According to r2SCAN, Hf3Mo2WN6 [P3] (remark: doubtful: it includes the strain energy of another functional's geometry) has a formation energy referenced to the P-6 phases of HfWN$_{2}$ and HfMoN$_{2}$ of -6.901 meV/atom.